DFT results

crystal  symmetry  case  method  remark  calculated band gap [eV]  observed
Mg2HgZnSe4  Pmm2  -  mBEEF  -  1.63  -
Zn2SeTe  R3m  -  r2SCAN0  -  2.49  ZnSe0.5Te0.5 (alloy, F-43m): band gap 2.3 eV
chalcopyrite CdSiP2  -  -  r2SCAN+D3(BJ)  -  1.61  band gap 2.25 eV
In3GaAs3P  R3m  -  DFT (LDA)  -  0.00  -
MgZn4SSe4  R3m, #160  3 GPa  hybrid DFT (HSE06)  -  2.76  -
Ti3Ru  Fm-3m, #225  -  LDA (VWN)  -  0.00  -
BaB2HfO6  R-3, #148  +2% strain along [11-20], no Poisson relaxation  LAK  -  5.42  -
HfTi2V6Mn3  Immm, #71  -3.6% biaxial strain in (001), no Poisson relaxation  hybrid DFT (HSE06)  -  0.00  -
WAlO4  C2/m  -1% biaxial strain in the (010) plane  r2SCAN+SOC  -  1.39  -
ZrTaAlC  P63mc, #186  -  revTPSS  -  0.00  -
AgAlS2  P-4m2  at 1.5 GPa  rev-vdW-DF2  -  1.49  AgAlS2 (chalcopyrite, I-42d) at ambient pressure: band gap 3.13 eV
SrPbCd2O2S2  P3m1, #156  -  hybrid DFT (HSE06)  -  2.77  -
Sc2CuAgSn2S6  Cm, #8  -1% [100] uniaxial strain  DFT (r2SCAN)  -  0.98  -
Y3In3Bi2O14  C2, #5  -  evGW@r2SCAN  -  2.76  -
InAl3Sb4  Pmm2, #25  -  DFT-PBEsol  -  0.88  -
Be4Te3Se  Amm2, #38  -  DFT (LDA)  -  2.34  -
Ti2Ga3N5  Imm2, #44  same cell size and shape as Sc2Ga3N5  hybrid DFT (HSE06)  -  0.00  -
Mg5Au3  Cmmm  -  r2SCAN+SOC  -  0.00  -
B2NP  P3m1, #156  under biaxial strain of +2% in the (10-10) plane  HSEsol  -  0.80  -
KRb2CuO2  I4/mmm, #139  -  DD-r2SCANH  -  4.00  -
CuSnTe2  R-3m, #166  -  hybrid DFT (HSE06)  -  0.00  -
TaW3  P4/mmm, #123  -  HISS  -  0.00  -
MgRuO4F  C2/m  -  HISS  doubtful  2.06  -
WRh2  Cmcm, #63  -  r2SCAN+rVV10  -  0.00  -